Q: What does HSE give for Si7C (I-42m)?
A: The volume is 17 Å³/atom.

Task: estimate the LDA result for BaSrAuSb (F-43m) (remark: without LO-TO splitting).
Answer: top optical phonon 117 cm-1

Q: What does r²SCAN give for InGa6As7 (R3m) (remark: without LO-TO splitting)?
A: The top optical phonon is 280 cm-1.

Q: What does r²SCAN give for B4P3Sb (Amm2)?
A: The lowest optical phonon at the zone centre (negative if imaginary) is 139.9 cm⁻¹, the mean lattice thermal conductivity at 300 K is 157.4 W/(m K) and the mean lattice thermal conductivity at 300 K with a single isotope of each element is 178.0 W/(m K).

Task: estimate the GGA-PBEsol result for Mg2Zn2Se3S (C2).
Answer: mean electronic relative permittivity 5.680 and long-wavelength refractive index (mean over directions) 2.383

Task: estimate the HSEsol result for CaCu2Se2 (P-3m1).
Answer: calculated band gap 1.9 eV

Q: What does SCAN+rVV10 give for In4GeBi2S (I-42m)?
A: The volume is 32 Å³/atom.

Q: What does SCAN give for C3Si5 (R3m) (remark: doubtful: it includes the strain energy of another functional's geometry)?
A: The energy of formation is 0.0 eV/atom.